| crystal | symmetry | method | energy relative to the composition-weighted average of HfPt2Se5Te and HfPt2S5Te in their Cm forms [meV/atom] |
|---|---|---|---|
| HfPt2Se3S2Te | Cm | PBE+D3(BJ) | -6.804 |